Calculated properties

Compound	Symmetry	Case	Method	Remark	Result
Ti4N3	I4/mmm	at 10 GPa	rev-vdW-DF2	-	density of states within about 0.2 eV of the Fermi energy 0.535 states/eV per atom
MgLi3	Fm-3m, #225	same cell size and shape as Li3Tl	WC	-	density of states within about 0.2 eV of the Fermi energy 0.513 states/eV per atom; mean Fermi velocity ⟨v_F⟩ 7.456 10⁵ m/s; arithmetic mean of the Voigt and Reuss shear moduli 7.30 GPa; VRH Young's modulus 20.00 GPa; elastic tensor component C11 27.15 GPa; elastic tensor component C12 24.98 GPa
AlY3Mg2	P-3m1, #164	-	DFT-r2SCAN	-	density of states within about 0.2 eV of the Fermi energy 0.861 states/eV per atom; arithmetic mean of the Voigt and Reuss shear moduli 34.84 GPa; VRH Young's modulus 85.41 GPa; elastic tensor component C11 115.3 GPa; elastic tensor component C12 28.07 GPa; elastic tensor component C13 13.68 GPa
InLa2O2	I4/mmm, #139	ε_biax = +1.6% in the (001) plane	rMS-RPBEl	doubtful: the average over energy may be far from the value at the Fermi level itself, and can even change the other way	density of states within about 0.2 eV of the Fermi energy 0.986 states/eV per atom
Ni5Nb	F-43m, #216	at 3 GPa	DFT-r2SCAN	-	density of states within about 0.2 eV of the Fermi energy 0.703 states/eV per atom
NiCoMn5	R3m, #160	ε_biax = +1% in the (0001) plane	DFT-HSE06	-	density of states within about 0.2 eV of the Fermi energy 0.776 states/eV per atom; E_strain 3.789 meV per atom; direction-averaged in-plane stress σ_ip (positive for tension) 6.224 GPa
Hf3Y2N4	P-3m1, #164	-	BEEF-vdW	-	density of states within about 0.2 eV of the Fermi energy 0.303 states/eV per atom
Co3TaB2	P6/mmm, #191	-	DFT-PBEsol	-	density of states within about 0.2 eV of the Fermi energy 0.495 states/eV per atom; arithmetic mean of the Voigt and Reuss shear moduli 177.3 GPa; VRH Young's modulus 445.9 GPa; elastic tensor component C11 531.3 GPa; elastic tensor component C12 144.5 GPa; elastic tensor component C13 233.6 GPa
TiS (titanium monosulphide)	P-6m2, #187	ε_biax = +0.8% in the (11-20) plane	GFN1-xTB (tight binding)	-	density of states within about 0.2 eV of the Fermi energy 2.217 states/eV per atom; mean Fermi velocity ⟨v_F⟩ 0.587 10⁵ m/s; direction-averaged in-plane stress σ_ip (positive for tension) 1.438 GPa
Al3Mo2Cu	P4/mmm	+1% biaxial strain in the (001) plane	r2SCAN+D3(BJ)-ATM	-	density of states within about 0.2 eV of the Fermi energy 0.509 states/eV per atom; E_strain 2.515 meV per atom; direction-averaged in-plane stress σ_ip (positive for tension) 2.604 GPa
ZnPd3Sr2Ge4	P-4m2, #115	-	DFT-PBEsol	-	density of states within about 0.2 eV of the Fermi energy 0.446 states/eV per atom
BaRu2SbP	I4mm	-	r2SCAN-L	-	density of states within about 0.2 eV of the Fermi energy 0.430 states/eV per atom
Al3Ru2	I4/mmm, #139	-1.5% strain applied along the [100] axis	r2SCAN-L	doubtful: the average over energy may be far from the value at the Fermi level itself, and can even change the other way	density of states within about 0.2 eV of the Fermi energy 0.260 states/eV per atom
Mg2RuCu	P4/mmm	+2% biaxial strain in the (110) plane	DFT-PBEsol	-	density of states within about 0.2 eV of the Fermi energy 0.464 states/eV per atom; mean Fermi velocity ⟨v_F⟩ 4.374 10⁵ m/s; E_strain 6.364 meV per atom; direction-averaged in-plane stress σ_ip (positive for tension) 3.490 GPa
CrTi3Te6	R-3, #148	-	DFT (LDA)	doubtful: the run may have ended in a false, metastable or unconverged electronic or spin state	density of states within about 0.2 eV of the Fermi energy 0.936 states/eV per atom; maximum local spin moment 0.000 Bohr magnetons
ZnIrCa2C	P4/mmm, #123	at 5 GPa	DFT (LDA)	-	density of states within about 0.2 eV of the Fermi energy 0.444 states/eV per atom
VHf2S2Se4	P-3m1, #164	-1.6% strain applied along the [0001] axis	v2-sregTM	-	density of states within about 0.2 eV of the Fermi energy 0.253 states/eV per atom; DOS spin polarization near E_F 77.73 %; maximum local spin moment 1.292 Bohr magnetons
ordered K2Au2Sn0.5Ge0.5	C2, #5	same cell size and shape as K4Au4SnPb	DFT-r2SCAN	-	density of states within about 0.2 eV of the Fermi energy 0.241 states/eV per atom
ordered LaCuAl0.5In0.5Ga2	Pmm2, #25	ε_biax = +1.5% in the (100) plane	vdW-DF-C09	-	density of states within about 0.2 eV of the Fermi energy 0.291 states/eV per atom
Al5Cu4Rh	C2/m, #12	biaxially strained by +4.5% in the (010) plane, cell otherwise fixed	r2SCAN+rVV10	-	density of states within about 0.2 eV of the Fermi energy 0.287 states/eV per atom; E_strain 51.29 meV per atom; direction-averaged in-plane stress σ_ip (positive for tension) 11.72 GPa
CuCoSrGe2	I-4m2, #119	-	vdW-DF-cx	-	density of states within about 0.2 eV of the Fermi energy 0.743 states/eV per atom; DOS spin polarization near E_F -17.43 %; maximum local spin moment 0.584 Bohr magnetons
layered lithium nickel dioxide	-	at 4 GPa	DFT-r2SCAN	-	density of states within about 0.2 eV of the Fermi energy 0.533 states/eV per atom; mean Fermi velocity ⟨v_F⟩ 1.827 10⁵ m/s; DOS spin polarization near E_F 100 %; maximum local spin moment 0.933 Bohr magnetons
InFe2	P-3m1, #164	-	DFT-HSE06	-	density of states within about 0.2 eV of the Fermi energy 0.339 states/eV per atom; DOS spin polarization near E_F -46.17 %; maximum local spin moment 3.014 Bohr magnetons
SnP (tin monophosphide)	R-3m, #166	-	r2SCAN+D3(BJ)	-	density of states within about 0.2 eV of the Fermi energy 0.038 states/eV per atom; arithmetic mean of the Voigt and Reuss shear moduli 23.59 GPa; VRH Young's modulus 58.38 GPa; elastic tensor component C11 110.3 GPa; elastic tensor component C12 30.42 GPa; elastic tensor component C13 13.79 GPa